DFT results

CdIn₂SnN₄ (Pmn2₁); r²SCAN+rVV10 with the gap of HSE06, with independent particles; optical constant k of the film at 193 nm: 1.15; film refractive index at 193 nm: 2.12
Cd₅Se₄S (P3m1); phonons at Γ and the response to a field (r²SCAN+rVV10); static relative permittivity supplied to AMSET: 9.5; effective polar-optical-phonon (POP) energy: 28 meV
ZnGa₄ON₄ (R3m); HSE06 with spin-orbit coupling where it matters, at 300 K; conduction-band DOS effective mass from HSE06: 0.21 m0
LiMg₂Ga (Fm3̄m), spin-orbit: if heavy; phonons alone in r²SCAN, at 300 K; ρph(300 K): 26.31 micro-ohm cm; r2SCAN electron mean free path at 300 K, including any spin-orbit correction: 10.7 nm
ScAs (P6₃/mmc), (213̄0) face; r²SCAN; surface energy σ: 0.77 J/m^2
Nb2O3 (C2/c); r²SCAN, with independent particles; optical constant k of the film at 193 nm: 0.80; film refractive index at 193 nm: 2.27; film thickness required to reach an optical density of 3 at 193 nm: 129 nm
Sc₇O₂N₅ (R3̄m); r²SCAN; bulk modulus K: 202 GPa
GaAl3As4 (P-4m2), (001) surface; r²SCAN; surface energy σ: 0.96 J/m^2
Ir₅Si₃ (R3̄m); r²SCAN; E_f: -0.64 eV per atom
Mg₅Sn₃(CN₂)₂N₆ (R3̄m); r²SCAN; bulk modulus K: 154 GPa
MoCrP₄ (Cm); r²SCAN; E_f: -0.42 eV per atom
IrVO₄ (C2/m); r²SCAN+U; magnetic moment: 0.00 μB/atom
TiW₃P₄ (P6̄m2); Meep, on r²SCAN; 365 nm extinction ratio as a wire-grid polarizer: 41.7 dB; TM transmittance of the wire-grid polarizer at 365 nm: 63 %
PrNi₂Pd₂Al (Cmmm); r²SCAN (remark: 4f levels left out); theoretical VBM–CBM gap: 0.00 eV
La7Pt3 (P63mc); r²SCAN; spectral width of the hyperbolic region: 0.00 eV; chroma C*: 15; CIE L*: 85; a*: -5; CIE b*: 13; minimum plasma frequency over polarization directions: 1.65 eV
In4GaAl3Te8I4Br4 (P3m1); r²SCAN+rVV10; E_f: -0.65 eV per atom
NaBiTeSe (F4̄3m); perturbation theory (r²SCAN); high-frequency dielectric constant ε∞ used in the AMSET calculation: 10.8
SnGe5O12 (P-31m), (11-20) surface; r²SCAN; surface energy σ: 1.31 J/m^2
Na₂W₂O₇ (Pnma); r²SCAN; theoretical VBM–CBM gap: 2.60 eV
TiIr₃O₈ (Immm), double counting: following, bands: r2scan, kelvin: 600; r²SCAN+DMFT at 600 K, paramagnetic, with an assumed rate for phonons (remark: with mostly assumed scattering); DMFT resistivity at 600 K: 173 micro-ohm cm; DFT+DMFT thermopower S(600 K): 26 μV K⁻¹
Co₃Mn₇O₁₁ (P2₁), temperature: 300; Boltzmann equation in r²SCAN+U (remark: without scattering by spins); r2SCAN+U direction-averaged lattice thermal conductivity κL at 300 K: 2.20 W/(m·K); smallest principal value of the lattice thermal conductivity tensor at 300 K from the Boltzmann transport equation with r²SCAN+U: 1.76 W/(m·K); κL,max/κL,min at 300 K from the r²SCAN+U phonon BTE: 1.63
Cs₂In₂O₃ (Pnc2); r²SCAN+rVV10; shear elastic modulus: 21.3 GPa; elastic modulus (E): 56.1 GPa
Mg₄Hg₂CdGa (I4/mcm); r²SCAN; Ep,mid/Ep,max of the three principal plasma energies: 0.94; flat-surface solar absorptance: 16 %; luminous transmittance in daylight (10 nm film): 20 %; localised surface plasmon Q factor (−ε1/ε2) for 532 nm light: 2.00; reflectance at 532 nm: 83 %; reflectance contrast between polarisations at 532 nm: 4 points
Gd2O3 (Ia-3); r²SCAN; 4ph scattering rate Γ_4ph normalised by the total rate for heat-carrying modes at 300 K (BTE with r2SCAN force constants): 3.0 %